GGA-PBEsol run on Al2InGa3As2Sb4 in C2 (remark: doubtful: the cell and its end members may not have kept one structure) finished: mixing enthalpy with respect to C222 In3Ga3As2Sb4 and C222 Al3Ga3As2Sb4 = 7.179 meV per atom